Simulation summary

Calculations on lithium barium bismuth phosphide (Li2Ba2BiP) (space group P-6m2) with r2SCAN+rVV10 yield a Li–Bi nearest-neighbor distance of 2.74 Å, a Li–P nearest-neighbor distance of 2.74 Å and a Li–Ba nearest-neighbor distance of 3.45 Å.
With DFT (r2SCAN), we obtain for intermetallic Sc3Ag4 (space group I4/mmm) a Sc–Ag nearest-neighbor distance of 2.89 Å.
With r2SCAN+U, we obtain for VAsO2Br (space group P21/m) an As–O nearest-neighbor distance of 1.83 Å, a V–O nearest-neighbor distance of 2.17 Å and a V–Br nearest-neighbor distance of 2.71 Å.
Calculations on rubidium thallium neptunium oxide (Rb2Tl3NpO6) (space group C2/m) with DFT (r2SCAN) yield a Np–O nearest-neighbor distance of 1.96 Å, a Tl–O nearest-neighbor distance of 2.47 Å and a Rb–O nearest-neighbor distance of 2.80 Å.
Calculations on MgRhAl2 (space group Cmcm) with DFT (r2SCAN) yield a Rh–Al nearest-neighbor distance of 2.53 Å and a Mg–Rh nearest-neighbor distance of 2.67 Å.
With DFT (r2SCAN), we obtain for Li3Ce3HfS8 (space group R-3m) a Hf–S nearest-neighbor distance of 2.57 Å, a Li–S nearest-neighbor distance of 2.73 Å and a Ce–S nearest-neighbor distance of 2.81 Å.
Calculations on C9H20Cl4N4O2Si (space group P21) with r2SCAN+rVV10 yield a H–Cl nearest-neighbor distance of 2.37 Å.
With DFT (r2SCAN), we obtain for yttrium tungsten nitride (Y3W2N6) (space group I4/mmm) a W–N nearest-neighbor distance of 1.97 Å and an Y–N nearest-neighbor distance of 2.21 Å.
With DFT (r2SCAN), we obtain for ZrNiGeAs (space group P4/nmm) a Ni–As nearest-neighbor distance of 2.38 Å, a closest Ge–Ge contact distance of 2.63 Å and a Zr–As nearest-neighbor distance of 2.79 Å.
With DFT (r2SCAN), we obtain for intermetallic CaLaRh4Sn2 (space group P-6m2) a Rh–Sn nearest-neighbor distance of 2.65 Å, a La–Rh nearest-neighbor distance of 3.00 Å and a Ca–Rh nearest-neighbor distance of 3.04 Å.
Calculations on BiNb3Te3 (space group P63/m) with r2SCAN+rVV10 yield a Nb–Te nearest-neighbor distance of 2.79 Å and a Bi–Nb nearest-neighbor distance of 2.91 Å.
Calculations on strontium manganese hafnium oxide (Sr2MnHfO6) (space group P4/mmm) with r2SCAN+U yield a Mn–O nearest-neighbor distance of 1.85 Å, a Hf–O nearest-neighbor distance of 2.00 Å and a Sr–O nearest-neighbor distance of 2.72 Å.
With DFT (r2SCAN), we obtain for magnesium nickel germanide (MgNiGe) (space group Pnma) a Ni–Ge nearest-neighbor distance of 2.37 Å and a Mg–Ni nearest-neighbor distance of 2.72 Å.
With DFT (r2SCAN), we obtain for NiPd2Au (space group R-3m) a Ni–Pd nearest-neighbor distance of 2.57 Å and a closest Au–Au contact distance of 2.78 Å.
Calculations on FrPbBiCl6 (space group P312) with r2SCAN+rVV10 yield a Bi–Cl nearest-neighbor distance of 2.72 Å, a Pb–Cl nearest-neighbor distance of 2.89 Å and a Fr–Cl nearest-neighbor distance of 3.51 Å.
With r2SCAN+rVV10, we obtain for SbCl4F (space group I-4) a Sb–F nearest-neighbor distance of 2.10 Å and a Sb–Cl nearest-neighbor distance of 2.30 Å.
Calculations on sodium gallium oxide (Na2Ga2O3) (space group C2/m) with DFT (r2SCAN) yield a Ga–O nearest-neighbor distance of 1.90 Å and a Na–O nearest-neighbor distance of 2.27 Å.
With DFT (r2SCAN), we obtain for T-YTaO4 (space group I41/a) a Ta–O nearest-neighbor distance of 1.88 Å and an Y–O nearest-neighbor distance of 2.34 Å.
With DFT (r2SCAN), we obtain for BaYb2Mo4O16 (space group C2/c) a Mo–O nearest-neighbor distance of 1.71 Å, an Yb–O nearest-neighbor distance of 2.26 Å and a Ba–O nearest-neighbor distance of 2.65 Å.
Calculations on Na5Cr(PO4)2F2 (space group P-3) with r2SCAN+U yield a P–O nearest-neighbor distance of 1.52 Å, a Cr–F nearest-neighbor distance of 1.94 Å, a Na–O nearest-neighbor distance of 2.28 Å and a Na–F nearest-neighbor distance of 2.32 Å.
Calculations on intermetallic SrY5 (space group Cm) with DFT (r2SCAN) yield a closest Y–Y contact distance of 3.51 Å and a Sr–Y nearest-neighbor distance of 3.62 Å.
Calculations on intermetallic Sc3RuAu2 (space group P4/mmm) with DFT (r2SCAN) yield a Sc–Ru nearest-neighbor distance of 2.78 Å and a Sc–Au nearest-neighbor distance of 2.92 Å.
Calculations on AlSeCl7 (space group P1) with r2SCAN+rVV10 yield an Al–Cl nearest-neighbor distance of 2.11 Å and a Se–Cl nearest-neighbor distance of 2.15 Å.
Calculations on vanadium arsenide (space group Cmcm) with DFT (r2SCAN) yield a V–As nearest-neighbor distance of 2.44 Å.
With DFT (r2SCAN), we obtain for RhSBr (space group F-43m) a Rh–S nearest-neighbor distance of 2.30 Å and a Rh–Br nearest-neighbor distance of 2.63 Å.
Calculations on C10H10N8Ni (space group P-1) with r2SCAN+rVV10 yield a C–H nearest-neighbor distance of 1.08 Å, a closest N–N contact distance of 1.16 Å, a C–N nearest-neighbor distance of 1.34 Å and a Ni–N nearest-neighbor distance of 2.07 Å.
With r2SCAN+rVV10, we obtain for Rb6I2Br3 (space group C2/m) a Rb–Br nearest-neighbor distance of 3.43 Å and a Rb–I nearest-neighbor distance of 3.62 Å.
Calculations on Pu3SeBr7 (space group P3m1) with r2SCAN+rVV10 yield a Pu–Se nearest-neighbor distance of 2.82 Å and a Pu–Br nearest-neighbor distance of 2.87 Å.
Calculations on copper cadmium fluoride (Cu2CdF8) (space group I422) with DFT (r2SCAN) yield a Cu–F nearest-neighbor distance of 1.76 Å and a Cd–F nearest-neighbor distance of 2.32 Å.
Calculations on intermetallic Ca6MgAg5 (space group P2/m) with DFT (r2SCAN) yield a Ca–Ag nearest-neighbor distance of 3.13 Å and a Ca–Mg nearest-neighbor distance of 3.28 Å.
With DFT (r2SCAN), we obtain for silver gold chromium selenide (AgAuCr2Se4) (space group P-6m2) an Au–Se nearest-neighbor distance of 2.41 Å, an Ag–Se nearest-neighbor distance of 2.48 Å and a Cr–Se nearest-neighbor distance of 2.52 Å.
Calculations on barium scandium sulfide (BaSc2S4) (space group Cmcm) with DFT (r2SCAN) yield a Sc–S nearest-neighbor distance of 2.52 Å and a Ba–S nearest-neighbor distance of 3.06 Å.